NOTi3(10-11) slab in R3c; r2SCAN meta-GGA; surface energy 2.23 J/m2
Al2LiRh(311) slab in Fm-3m; r2SCAN meta-GGA; surface energy 1.66 J/m2
CuNiMnO4 in Imma, (013) surface; r2SCAN+U; surface energy 1.62 J/m2
O9S2Zn3(10-2) slab in P21/m; r2SCAN meta-GGA; surface energy 0.56 J/m2
ordered W0.25Mo0.75(111) slab in Fm-3m; DFT-LDA; surface energy 3.53 J/m2
MnGeO3 in C2/c, (010) surface; r2SCAN+U; surface energy 0.80 J/m2
Ru2NbAl in Fm-3m, (211) surface; r2SCAN+rVV10; surface energy 3.46 J/m2
In5Se7Tl(102) slab in P21/m; r2SCAN+rVV10; surface energy 0.44 J/m2
Mn2Pt9Ta(112) slab in P4/mmm; r2SCAN meta-GGA; surface energy 2.06 J/m2
N4ScTi3(100) slab in Pm-3m; r2SCAN+rVV10; surface energy 1.66 J/m2
Al26InP27(331) slab in F-43m; r2SCAN meta-GGA (remark: may be polar); surface energy 1.29 J/m2
TeZn(100) slab; r2SCAN meta-GGA; surface energy 0.45 J/m2 [measured: TeZn (F-43m): surface energy = 0.56 J/m² ((110) face, fracture energy, fracture experiments)]
Cu2FeSn3S8 in R-3m, (10-11) surface, no spin; r2SCAN+rVV10; surface energy 0.60 J/m2
CoFe4Th(21-30) slab in P-6m2; r2SCAN meta-GGA; surface energy 2.00 J/m2
In24Al7SbN32 in P1, (1-11) surface; r2SCAN meta-GGA; surface energy 1.42 J/m2
C14 Laves phase Au2K(10-12) slab; r2SCAN meta-GGA; surface energy 0.40 J/m2
Ga2MnNi9(112) slab in P4/mmm; r2SCAN meta-GGA; surface energy 2.08 J/m2
F8OSb2(001) slab in C2/c; r2SCAN+rVV10; surface energy 0.12 J/m2
AsCoZr2(111) slab in P21/m; r2SCAN meta-GGA; surface energy 1.53 J/m2
Al3Cu6Zn(01-13) slab in P3m1; r2SCAN meta-GGA (remark: perhaps lowered by a distortion); surface energy 0.65 J/m2
Cu6In6Sm(101) slab in Immm; r2SCAN meta-GGA; surface energy 1.02 J/m2
HfMgO3(10-14) slab in R-3; r2SCAN meta-GGA; surface energy 1.20 J/m2
La3O3Se(11-23) slab in R-3; r2SCAN meta-GGA; surface energy 0.55 J/m2
BeP2(110) slab in C2/c; r2SCAN meta-GGA; surface energy 1.11 J/m2